DFT results

- In_Zn-doped cubic ZnS (F-43m) at 1.56% Zn-site occupancy (4.0×10^20 cm^-3), without spin-orbit coupling, periodic arrangement of neutral dopant atoms, undoped bulk r2SCAN cell dimensions: LAK on r²SCAN geometries (remark: not checked against measurements) mean energy of the minority-spin In s level in the conduction band (above the valence band edge) 3.51 eV, bottom of the minority-spin In s level in the conduction band (above the valence band edge) 3.41 eV, top of the minority-spin In s level in the conduction band (above the valence band edge) 3.58 eV, filling of the minority-spin In s level in the conduction band 0.0 %, share on In of the minority-spin In s level in the conduction band 40 %